Simulation summary

compound & symmetry & system & method & share of the mode's kinetic energy (on one of the defect's two N) & share of the mode's kinetic energy (on the other of the defect's two N) & angle of the motion from a ⟨110⟩ direction (for the other of the defect's two N) [degrees] \\
\hline
cubic Sc2O3 & Ia-3 & N on O's site next to N on O's site, charge +2, C2 symmetry, local vibrational mode: the only one, mainly a stretch of N-N & r²SCAN & 0.50 & 0.50 & 4 \\